DFT results

Calculations on YB12H12 (C2/c) with DFT-r2SCAN yield an effective mass of electrons in the layer plane of 1.0 m0, a m*_DOS (electrons) of 3.8 m0, a conduction-band effective DOS at 300 K of 1.8e+20 per cm³, an energy of the next same-spin conduction band above the lowest conduction band of 0.04 eV, an effective hole mass of 6.6 m0 and an effective mass of holes within the layers of 4.5 m0.

With r2SCAN+rVV10, we obtain for Bi2BaO4 (C2/m) an effective mass of electrons in the layer plane of 0.36 m0, a m*_DOS (electrons) of 1.0 m0, a conduction-band effective DOS at 300 K of 2.6e+19 per cm³, an energy distance from the lowest conduction band to the next of 0.36 eV, an effective hole mass of 2.2 m0 and an effective mass of holes within the layers of 1.9 m0.

Calculations on FeSrO2I (C2/m) with r2SCAN+U yield an effective mass of electrons in the layer plane of 15 m0, a m*_DOS (electrons) of 10 m0, a conduction-band effective DOS at 300 K of 8e+20 per cm³, an energy of the next same-spin conduction band above the lowest conduction band of 0.01 eV, an effective hole mass of 1.0 m0 and an effective mass of holes within the layers of 0.67 m0.

Calculations on ZnVCl4 (P2/m) with r2SCAN+U+rVV10 yield an effective mass of electrons in the layer plane of 0.49 m0, a m*_DOS (electrons) of 0.60 m0, a conduction-band effective DOS at 300 K of 1.2e+19 per cm³, an energy of the next same-spin conduction band above the lowest conduction band of 0.43 eV, an effective hole mass of 9.7 m0 and an effective mass of holes within the layers of 7.0 m0.

Calculations on RbH2SeI (Pmma) with r2SCAN+rVV10 yield an effective mass of electrons in the layer plane of 0.44 m0, a m*_DOS (electrons) of 0.39 m0, a conduction-band effective DOS at 300 K of 6.2e+18 per cm³, an energy distance from the lowest conduction band to the next of 0.48 eV, an effective hole mass of 1.2 m0 and an effective mass of holes within the layers of 1.6 m0.

Calculations on ZrGe2F8 (C2/m) with r2SCAN+rVV10 yield an effective mass of electrons in the layer plane of 3.0 m0, a m*_DOS (electrons) of 7.2 m0, a conduction-band effective DOS at 300 K of 4.9e+20 per cm³, an energy distance from the lowest conduction band to the next of 0.08 eV, an effective hole mass of 2.4 m0 and an effective mass of holes within the layers of 2.5 m0.

With r2SCAN+rVV10, we obtain for InSiTe3 (C2/m) an effective mass of electrons in the layer plane of 0.48 m0, a m*_DOS (electrons) of 1.0 m0, a conduction-band effective DOS at 300 K of 2.5e+19 per cm³, an energy distance from the lowest conduction band to the next of 0.17 eV, an effective hole mass of 0.58 m0 and an effective mass of holes within the layers of 0.43 m0.

Calculations on ScCe2I6 (C2/m) with r2SCAN+rVV10 yield an effective mass of electrons in the layer plane of 1.3 m0, a m*_DOS (electrons) of 1.9 m0, a conduction-band effective DOS at 300 K of 6.7e+19 per cm³, an energy of the next same-spin conduction band above the lowest conduction band of 0.06 eV, an E_CBM(opposite spin) − E_CBM of 0.08 eV and an effective hole mass of 5.5 m0.

With r2SCAN+rVV10, we obtain for PaLiBr4 (C2/m) an effective mass of electrons in the layer plane of 1.2 m0, a m*_DOS (electrons) of 2.1 m0, a conduction-band effective DOS at 300 K of 7.8e+19 per cm³, an energy of the next same-spin conduction band above the lowest conduction band of 0.22 eV, an E_CBM(opposite spin) − E_CBM of 0.26 eV and an effective hole mass of 4.0 m0.

With r2SCAN+rVV10, we obtain for C3H6NNaO4 (P21/c) an effective mass of electrons in the layer plane of 6.9 m0, a m*_DOS (electrons) of 8.3 m0, a conduction-band effective DOS at 300 K of 6e+20 per cm³, an energy distance from the lowest conduction band to the next of 0.00 eV, an effective hole mass of 6.1 m0 and an effective mass of holes within the layers of 4.1 m0.

Calculations on CaCo2Mn4O12 (P1) with r2SCAN+U+rVV10 yield an effective mass of electrons in the layer plane of 1.9 m0, a m*_DOS (electrons) of 3.1 m0, a conduction-band effective DOS at 300 K of 1.3e+20 per cm³, an energy of the next same-spin conduction band above the lowest conduction band of 0.02 eV, an E_CBM(opposite spin) − E_CBM of 0.53 eV and an effective hole mass of 4.5 m0.

Calculations on In2Mn3F8 (C2/m) with r2SCAN+U+rVV10 yield an effective mass of electrons in the layer plane of 0.83 m0, a m*_DOS (electrons) of 2.1 m0, a conduction-band effective DOS at 300 K of 7.9e+19 per cm³, an energy of the next same-spin conduction band above the lowest conduction band of 0.01 eV, an effective hole mass of 3.9 m0 and an effective mass of holes within the layers of 4.6 m0.

With r2SCAN+rVV10, we obtain for C12H12CdN12 (P-1) an effective mass of electrons in the layer plane of 4.4 m0, a m*_DOS (electrons) of 3.9 m0, a conduction-band effective DOS at 300 K of 2e+20 per cm³, an energy distance from the lowest conduction band to the next of 0.09 eV, an effective hole mass of 22 m0 and an effective mass of holes within the layers of 16 m0.

With r2SCAN+rVV10, we obtain for Cu5SbCl12 (C2/m) an effective mass of electrons in the layer plane of 29 m0, a m*_DOS (electrons) of 13 m0, a conduction-band effective DOS at 300 K of 1.1e+21 per cm³, an energy of the next same-spin conduction band above the lowest conduction band of 0.00 eV, a hole density-of-states effective mass of 14 m0 and a valence-band effective DOS at 300 K of 1.3e+21 per cm³.

With r2SCAN+rVV10, we obtain for GaScBr4 (C2/m) an effective mass of electrons in the layer plane of 1.2 m0, a m*_DOS (electrons) of 8.5 m0, a conduction-band effective DOS at 300 K of 6.2e+20 per cm³, an energy distance from the lowest conduction band to the next of 0.74 eV, an effective hole mass of 0.60 m0 and an effective mass of holes within the layers of 0.45 m0.

Calculations on NaBNH5 (Pbca) with r2SCAN+rVV10 yield an effective mass of electrons in the layer plane of 0.73 m0, a m*_DOS (electrons) of 0.72 m0, a conduction-band effective DOS at 300 K of 1.5e+19 per cm³, an energy distance from the lowest conduction band to the next of 0.34 eV, an effective hole mass of 5.0 m0 and an effective mass of holes within the layers of 4.2 m0.

With r2SCAN+U+rVV10, we obtain for InVBF6 (P1) an effective mass of electrons in the layer plane of 0.84 m0, a m*_DOS (electrons) of 0.73 m0, a conduction-band effective DOS at 300 K of 1.6e+19 per cm³, an energy of the next same-spin conduction band above the lowest conduction band of 0.94 eV, an E_CBM(opposite spin) − E_CBM of 0.06 eV and a hole density-of-states effective mass of 25 m0.

With r2SCAN+rVV10, we obtain for NpBiBr6 (C2/m) an effective mass of electrons in the layer plane of 0.58 m0, a m*_DOS (electrons) of 1.9 m0, a conduction-band effective DOS at 300 K of 6.4e+19 per cm³, an energy of the next same-spin conduction band above the lowest conduction band of 0.14 eV, an E_CBM(opposite spin) − E_CBM of 0.21 eV and an effective hole mass of 1.7 m0.

With r2SCAN+rVV10, we obtain for LiHgBr3 (Cmc21) an effective mass of electrons in the layer plane of 0.40 m0, a m*_DOS (electrons) of 0.47 m0, a conduction-band effective DOS at 300 K of 8e+18 per cm³, an energy distance from the lowest conduction band to the next of 0.84 eV, an effective hole mass of 1.9 m0 and an effective mass of holes within the layers of 1.7 m0.

Calculations on CaN2Cl2 (C2/m) with r2SCAN+rVV10 yield an effective mass of electrons in the layer plane of 1.5 m0, a m*_DOS (electrons) of 3.6 m0, a conduction-band effective DOS at 300 K of 1.7e+20 per cm³, an energy distance from the lowest conduction band to the next of 0.20 eV, an effective hole mass of 6.7 m0 and an effective mass of holes within the layers of 4.8 m0.

Calculations on LiHgSBr (Pmma) with r2SCAN+rVV10 yield an effective mass of electrons in the layer plane of 0.47 m0, a m*_DOS (electrons) of 0.41 m0, a conduction-band effective DOS at 300 K of 6.5e+18 per cm³, an energy distance from the lowest conduction band to the next of 0.62 eV, an effective hole mass of 2.2 m0 and an effective mass of holes within the layers of 1.8 m0.

Calculations on Sn3Te2Cl2 (C2/m) with r2SCAN+rVV10 yield an effective mass of electrons in the layer plane of 0.19 m0, a m*_DOS (electrons) of 0.17 m0, a conduction-band effective DOS at 300 K of 1.8e+18 per cm³, an energy distance from the lowest conduction band to the next of 1.47 eV, an effective hole mass of 0.20 m0 and an effective mass of holes within the layers of 0.15 m0.

Calculations on SbAtBr2 (C2/m) with r2SCAN+rVV10 yield an effective mass of electrons in the layer plane of 0.41 m0, a m*_DOS (electrons) of 0.54 m0, a conduction-band effective DOS at 300 K of 9.9e+18 per cm³, an energy distance from the lowest conduction band to the next of 0.31 eV, an effective hole mass of 0.80 m0 and an effective mass of holes within the layers of 0.88 m0.

Calculations on NpTlRbSe3 (P21/m) with r2SCAN+rVV10 yield an effective mass of electrons in the layer plane of 12 m0, a m*_DOS (electrons) of 15 m0, a conduction-band effective DOS at 300 K of 1.4e+21 per cm³, an energy of the next same-spin conduction band above the lowest conduction band of 0.00 eV, an effective hole mass of 2.3 m0 and an effective mass of holes within the layers of 3.2 m0.

With r2SCAN+rVV10, we obtain for ordered InBr0.5Cl0.5 (Amm2) an effective mass of electrons in the layer plane of 0.22 m0, a m*_DOS (electrons) of 0.43 m0, a conduction-band effective DOS at 300 K of 7e+18 per cm³, an energy distance from the lowest conduction band to the next of 1.33 eV, an effective hole mass of 0.33 m0 and an effective mass of holes within the layers of 0.24 m0.

Calculations on ThS3 (Cmcm) with r2SCAN+rVV10 yield an effective mass of electrons in the layer plane of 0.57 m0, a m*_DOS (electrons) of 2.9 m0, a conduction-band effective DOS at 300 K of 1.2e+20 per cm³, an energy distance from the lowest conduction band to the next of 0.14 eV, an effective hole mass of 1.6 m0 and an effective mass of holes within the layers of 1.1 m0.

Calculations on Mn5NaCl12 (C2/m) with r2SCAN+U+rVV10 yield an effective mass of electrons in the layer plane of 3.8 m0, a m*_DOS (electrons) of 5.2 m0, a conduction-band effective DOS at 300 K of 3e+20 per cm³, an energy of the next same-spin conduction band above the lowest conduction band of 4.53 eV, an E_CBM(opposite spin) − E_CBM of 3.50 eV and an effective hole mass of 14 m0.

Calculations on Cu(IO3)2·2H2O (P21/c) with r2SCAN+rVV10 yield an effective mass of electrons in the layer plane of 47 m0, a m*_DOS (electrons) of 13 m0, a conduction-band effective DOS at 300 K of 1.1e+21 per cm³, an energy of the next same-spin conduction band above the lowest conduction band of 1.63 eV, a hole density-of-states effective mass of 21 m0 and a valence-band effective DOS at 300 K of 2.4e+21 per cm³.

Calculations on VYS4 (P-1) with r2SCAN+rVV10 yield an effective mass of electrons in the layer plane of 1.6 m0, a m*_DOS (electrons) of 4.3 m0, a conduction-band effective DOS at 300 K of 2.2e+20 per cm³, an energy distance from the lowest conduction band to the next of 0.27 eV, an effective hole mass of 2.2 m0 and an effective mass of holes within the layers of 2.3 m0.

With r2SCAN+rVV10, we obtain for beta-Zn2SeO3Cl2 an effective mass of electrons in the layer plane of 2.6 m0, a m*_DOS (electrons) of 2.8 m0, a conduction-band effective DOS at 300 K of 1.2e+20 per cm³, an energy distance from the lowest conduction band to the next of 0.11 eV, an effective hole mass of 4.2 m0 and an effective mass of holes within the layers of 4.9 m0.

Calculations on LaSb3Te6 (P21/m) with r2SCAN+rVV10 yield an effective mass of electrons in the layer plane of 0.53 m0, a m*_DOS (electrons) of 0.91 m0, a conduction-band effective DOS at 300 K of 2.2e+19 per cm³, an energy distance from the lowest conduction band to the next of 0.01 eV, an effective hole mass of 0.73 m0 and an effective mass of holes within the layers of 0.82 m0.

With r2SCAN+rVV10, we obtain for OsOCl2 (Immm) an effective mass of electrons in the layer plane of 0.22 m0, a m*_DOS (electrons) of 4.0 m0, a conduction-band effective DOS at 300 K of 2e+20 per cm³, an energy of the next same-spin conduction band above the lowest conduction band of 0.00 eV, an effective hole mass of 0.37 m0 and an effective mass of holes within the layers of 0.25 m0.